Simulation summary

| formula | system | functional | remark | quadrupole coupling eQVzz/h of ¹⁷O [MHz] | net spin on the atom (in its Voronoi cell) [electrons] |
|---|---|---|---|---|---|
| ferroelectric orthorhombic HfO$_{2}$ | Sr–N complex ($\mathrm{Sr_{Hf}}$–$\mathrm{N_{O}}$), charge 0, spin 1/2, on the O site with 3 Hf at a mean 2.10 Å, about C1 symmetry, nucleus: O with 3 Hf at 1.99 to 2.18 Å, 2.72 Å from the atom with the most spin | r2SCAN on HSE06 geometries | the electron may be partly the host's own | 0.99 | 0.019 |